DFT results

compound, space group, system, theory, remark, result, experiment
trigonal CsSrInI6, #149, -, DFT-PBEsol, -, volume per atom 51.2 Å³ per atom, -
Cs2NiPdCoS4, C2/m, -, DFT-PBEsol, -, bulk modulus 24 GPa, -
orthorhombic Mg4Te3Se, #38, -, DFT (r2SCAN), -, formation energy per atom -1.12 eV per atom, -
rhombohedral LiFeO3, #148, -, M05-2X, -, magnetization M 0.00 μB/atom, -
cubic MnRh2Ga, #225, -0.75% uniaxial strain along [001], BEEF-vdW, -, volume per atom 14.0 Å³ per atom, -
hexagonal Au2B, #194, -, SevenNet-0 (machine-learned potential), doubtful: it relaxed to a cell whose proportions differ from the given one's by over 8%, frequency of the lowest Γ-point optical mode (negative values denote imaginary frequencies) 37.00 cm⁻¹, -
orthorhombic Ga2Al2N3As, #35, on the lattice of Ga2Al2N3P, LAK, doubtful: the gap is so narrow that the bands may be crossed or inverted, calculated bandgap energy 0.10 eV, -
monoclinic Cu2CdSnSTe3, #8, at 0.5 GPa, DFT (r2SCAN), -, calculated lowest direct band-gap energy E_dir 0.201 eV, -
monoclinic GeSe2O6, #14, -, r²SCAN+D3(BJ), -, formation energy per atom -1.15 eV per atom, -
hexagonal MnCuGa, #194, +2.4% biaxial strain in the (11-20) plane, DFT (r2SCAN), -, frequency of the lowest Γ-point optical mode (negative values denote imaginary frequencies) 74.18 cm⁻¹, -
trigonal NiCuAl2, #156, -, DFT-PBEsol, -, frequency of the lowest Γ-point optical mode (negative values denote imaginary frequencies) 98.22 cm⁻¹; phonon contribution to the basal-plane electrical resistivity at 300 K 8.351 μΩ cm; phonon contribution to the c-axis resistivity at 300 K 7.175 μΩ cm; electron-phonon interaction constant lambda 0.257; electronic MFP λe (T = 300 K) 13.75 nm, -
tetragonal TaNbWMo, #99, -, hybrid DFT (HSE06), -, DOS within ~0.2 eV of EF 0.592 states/eV per atom; Fermi-surface average of vF 7.371 10⁵ m/s; Hill shear modulus 65.30 GPa; VRH Young's modulus 180.2 GPa; elastic stiffness c11 395.5 GPa; elastic stiffness c12 178.3 GPa, "TaNbWMo (Im-3m): Young's modulus 220 GPa (296 K, from compression stress-strain curve, compression test)"
Co2HfSi2, I4/mmm, +1.2% shear strain between [100] and [001], LDA (VWN), -, DOS within ~0.2 eV of EF 0.523 states/eV per atom, -
orthorhombic HfNbWAl9, #42, -, DFT-PBEsol, doubtful, electron-phonon interaction constant lambda 0.098; electronic MFP λe (T = 300 K) 17.64 nm, -
monoclinic Sr4SbAs3H4, #8, -, DFT (r2SCAN), -, formation energy per atom -0.82 eV per atom, -
monoclinic Al2Se5, #12, "-3% uniaxial strain along [010], other dimensions held", HSE06+D3(BJ), -, frequency of the lowest Γ-point optical mode (negative values denote imaginary frequencies) -73.46 cm⁻¹, -
tetragonal VNi2Zn, #123, -, r²SCAN-L, -, formation energy per atom -0.22 eV per atom, -
hexagonal BaCdOPo, #186, -, DD-RSH-CAM, "doubtful: the k-mesh, or the interpolation on it, may be too coarse", calculated bandgap energy 1.59 eV, -
Hf2NiGa, P4/mmm, -, hybrid DFT (HSE06), -, volume per atom 17.0 Å³ per atom, -
tetragonal Zr5Co, #123, -, WC, -, DOS within ~0.2 eV of EF 1.096 states/eV per atom, -
3R delafossite YCuO2, -, "+2% biaxial strain in the (11-20) plane, other dimensions held", DFT-PBEsol, -, frequency of the lowest Γ-point optical mode (negative values denote imaginary frequencies) 122.6 cm⁻¹; average electronic part of the relative permittivity 4.976; directionally averaged long-wavelength refractive index 2.231, -
monoclinic Y2TeSeF2, #12, -, DFT (LDA), -, volume per atom 21.3 Å³ per atom, -
monoclinic PbSnSeTe, #10, -, DFT-PBEsol, -, volume per atom 29.7 Å³ per atom, -
La4Mg3Ga, R-3m, +1.5% uniaxial strain along [1-100], DFT (r2SCAN), without LO-TO splitting, highest-frequency Γ mode without LO–TO splitting 204 cm⁻¹, -